DFT results

formula & space group & system & method & net magnetic moment μ [μB per atom] \\
\hline
Ba1 O6 Pt1 Ru1(11-20) slab & P312 & 7.9 Å thick film & HSE06 & 0.2 \\